First-principles data

Task: estimate the scalar-relativistic r²SCAN result for a free pair of neutral fluorine and rubidium atoms (spin treatment: unrestricted, state: lowest found).
Answer: expectation value of S² (0.45 Å apart) 0.00, expectation value of S² (0.5 Å apart) 0.00, expectation value of S² (0.6 Å apart) 0.00, expectation value of S² (0.7 Å apart) 0.00, expectation value of S² (0.8 Å apart) 0.00 and expectation value of S² (0.9 Å apart) 0.00